1. Ba4Mg3Al (space group No. 123): r2SCAN Al-site V_zz -0.71 ×10²¹ V/m², EFG asymmetry parameter η at the Al site 0.00, absolute value of eQV_zz/h at the aluminum nucleus 2.52 MHz, frequency of the uppermost Al NQR line 0.757 MHz
2. RbAgZrCl6 (space group No. 163): r²SCAN+rVV10 Rb-site V_zz -0.73 ×10²¹ V/m², EFG asymmetry parameter η at the Rb site 0.00, absolute value of eQV_zz/h at the rubidium nucleus 2.36 MHz, frequency of the uppermost Rb NQR line 1.18 MHz, Ag-site V_zz 1.29 ×10²¹ V/m², EFG asymmetry parameter η at the Ag site 0.00
3. Ca2Pt4Si3Sb (space group No. 115): r2SCAN Ca-site V_zz 1.23 ×10²¹ V/m², EFG asymmetry parameter η at the Ca site 0.31, absolute value of eQV_zz/h at the calcium nucleus 1.22 MHz, frequency of the uppermost Ca NQR line 0.258 MHz, Sb-site V_zz -17.7 ×10²¹ V/m², EFG asymmetry parameter η at the Sb site 0.00
4. NaBr2Cl6 (space group No. 15): r²SCAN+rVV10 Na-site V_zz -0.41 ×10²¹ V/m², EFG asymmetry parameter η at the Na site 0.62, absolute value of eQV_zz/h at the sodium nucleus 1.02 MHz, frequency of the uppermost Na NQR line 0.542 MHz, Br-site V_zz 111 ×10²¹ V/m², EFG asymmetry parameter η at the Br site 0.37
5. Ni14AlSi (space group P4/mmm): r2SCAN Al-site V_zz -0.16 ×10²¹ V/m², EFG asymmetry parameter η at the Al site 0.00, absolute value of eQV_zz/h at the aluminum nucleus 0.575 MHz, frequency of the uppermost Al NQR line 0.172 MHz, Si-site V_zz -0.37 ×10²¹ V/m², EFG asymmetry parameter η at the Si site 0.00
6. TlAsBr3 (space group No. 12): r²SCAN+rVV10 Tl-site V_zz -9.27 ×10²¹ V/m², EFG asymmetry parameter η at the Tl site 1, As-site V_zz -28.0 ×10²¹ V/m², EFG asymmetry parameter η at the As site 0.38, absolute value of eQV_zz/h at the arsenic nucleus 211 MHz, frequency of the uppermost As NQR line 108 MHz
7. SrCo3Pd4O12 (space group Im-3): r²SCAN+U Sr-site V_zz 0.00 ×10²¹ V/m², Co-site V_zz -6.52 ×10²¹ V/m², EFG asymmetry parameter η at the Co site 0.20, absolute value of eQV_zz/h at the cobalt nucleus 66.2 MHz, frequency of the uppermost Co NQR line 14.1 MHz, O-site V_zz -14.4 ×10²¹ V/m²
8. Ti4TaBi2 (space group No. 140): r2SCAN Ti-site V_zz -1.78 ×10²¹ V/m², EFG asymmetry parameter η at the Ti site 0.60, absolute value of eQV_zz/h at the titanium nucleus 10.6 MHz, frequency of the uppermost Ti NQR line 2.19 MHz, Ta-site V_zz -12.2 ×10²¹ V/m², EFG asymmetry parameter η at the Ta site 0.97
9. gamma′-Co4N: r2SCAN N-site V_zz 0.00 ×10²¹ V/m²
10. Sc4BiPSe2 (space group No. 10): r2SCAN Bi-site V_zz 5.74 ×10²¹ V/m², EFG asymmetry parameter η at the Bi site 0.45, absolute value of eQV_zz/h at the bismuth nucleus 58.5 MHz, frequency of the uppermost Bi NQR line 9.60 MHz, P-site V_zz -0.35 ×10²¹ V/m², EFG asymmetry parameter η at the P site 0.84
11. Y12Co6Sb (space group Im-3): r2SCAN Y-site V_zz -5.64 ×10²¹ V/m², EFG asymmetry parameter η at the Y site 0.22, Co-site V_zz 6.14 ×10²¹ V/m², EFG asymmetry parameter η at the Co site 0.94, absolute value of eQV_zz/h at the cobalt nucleus 62.4 MHz, frequency of the uppermost Co NQR line 12.1 MHz
12. HfTa4Mo5 (space group P4/mmm): r2SCAN Hf-site V_zz -2.24 ×10²¹ V/m², EFG asymmetry parameter η at the Hf site 0.00, absolute value of eQV_zz/h at the hafnium nucleus 183 MHz, frequency of the uppermost Hf NQR line 39.1 MHz
13. Y2CuGe (space group No. 11): r2SCAN Cu-site V_zz 7.88 ×10²¹ V/m², EFG asymmetry parameter η at the Cu site 0.27, absolute value of eQV_zz/h at the copper nucleus 41.9 MHz, frequency of the uppermost Cu NQR line 21.2 MHz, Ge-site V_zz -0.67 ×10²¹ V/m², EFG asymmetry parameter η at the Ge site 0.13
14. InVMo2O8 (space group No. 164): r²SCAN+U In-site V_zz -4.30 ×10²¹ V/m², EFG asymmetry parameter η at the In site 0.03, absolute value of eQV_zz/h at the indium nucleus 80.2 MHz, frequency of the uppermost In NQR line 13.4 MHz, V-site V_zz 7.63 ×10²¹ V/m², EFG asymmetry parameter η at the V site 0.29
15. RhTe6Cl3 (space group R-3c): r²SCAN+rVV10 Rh-site V_zz -1.87 ×10²¹ V/m², EFG asymmetry parameter η at the Rh site 0.00, Te-site V_zz 55.8 ×10²¹ V/m², EFG asymmetry parameter η at the Te site 0.60, Cl-site V_zz -9.30 ×10²¹ V/m², EFG asymmetry parameter η at the Cl site 0.10
16. Cu3Au-type NiPt3: r2SCAN Ni-site V_zz 0.00 ×10²¹ V/m²